PBEsol predicts that an isolated Ru adatom on Ru(0001) with 0.25 ML of Zr substituted into the surface layer (remark: the same calculation in r2SCAN+rVV10 missed its lab check on metal adatoms; the added element's arrangement is assumed) has an adsorption energy referenced to the isolated gas-phase atom (negative if bound) of -6.836 eV.